DFT results

Crystal & System & Functional & Remark & O 1s BE (vs. E_vac of the adsorbate-free surface, one-point calibration to experiment) [eV] & O 1s chemical shift referenced to the substrate's own O 1s line [eV] & O 1s CLS in the initial-state approximation, relative to the substrate peak [eV] & Screening component of the substrate-referenced oxygen 1s binding-energy shift [eV] \\
\hline
α-cristobalite SiO2(101) with 4.9 Q³ silanols/nm² & surface O atom (bonded to H and Si, and to Hf of the adsorbate; 0.1 Å above the adsorbate-free surface's top heavy atom) beside the adsorbed product of the step O-H* + Hf(NEtMe)4 → O-Hf(NEtMe)3* + HNEtMe, areal coverage of 0.61 per square nanometer & r²SCAN ΔSCF on r²SCAN+rVV10 geometries & its lab check passed, but had no case like this; the product may have lower forms & 538.92 & 0.95 & 0.82 & 0.13 \\